Crystal & System & Method & Remark & Result \\
\hline
[In(C$_2$H$_8$N$_2$)$_3$]3+ cation in aqueous media & octahedral, singlet, ligand bound by 6 amine N; ligand, in any protonation state: ethylenediamine & B3LYP-D4/C-PCM with 12 explicit outer waters & - & mean bond length from In to the ligand's amine N 2.291 Å; number of hydrogen bonds donated to the outer waters 7; number of hydrogen bonds accepted from the outer waters 0.00 \\
reaction SiH3CH3* → CH3* + SiH3* on Si-terminated CoSi2(111) precovered with 2.7 Me-amd per nm² & 1.49 nm² cell, Me-amd: N,N'-dimethylacetamidinate & harmonic transition-state theory on optB88-vdW//rev-vdW-DF2 & the same calculation in rev-vdW-DF2 missed its lab check on clean surfaces' barriers; the layer rearranges into a lower form than its reference; the layer has a lower arrangement that the search missed; counts from the reactant's rearranged layer; the top may be too high, as its layer is in a higher form than the reactant's; the barrier may be too low, as DFT didn't follow the whole path & log10 of the forward rate constant in s⁻¹ (200 °C) -10.2; log10 of the forward rate constant in s⁻¹ (300 °C) -6.1; log10 of the forward rate constant in s⁻¹ (400 °C) -3.3 \\